First-principles data

Within r²SCAN, lead incorporated on the gallium sublattice (site 2 of 3) in Ba2Pt3PdGa4 in C222 (substituted fraction x = 1/12) is found to have a substitutional energy of 0.70 eV.

Neutral gold on the silver site (next to 9 Ag and 3 Au) in Au2Ag2In in R3m (relative to the pure elements, supercell of 35 atoms) was studied in r²SCAN+D3(BJ)-ATM, where its E_f equals -0.11 eV.